formula; space group; case; theory; result
CrTaC₂; R3̄m, #166; -; PW91; computed bandgap energy 0.00 eV
R8 Si; R-3; (11-20) surface, 7.0 Å film, hydrogen-capped; DFT (r2SCAN); E_surf with the bulk solid and H₂ molecules as reference states 0.055 J m⁻²